Simulation summary

F-43m BeSe(110) on I41/a CaWO4(001), fit 2 by r²SCAN+rVV10 → interface separation energy 0.472 J/m2, minimum distance across the interface d$_{min}$ 1.58 Å, interface dipole potential step ΔV 1.37 eV
P6/mmm YCo5(11-21) on Pbcn AlTaO4(010) by r²SCAN+rVV10 (remark: this method failed a lab check: work of separation) → interface separation energy 1.79 J/m2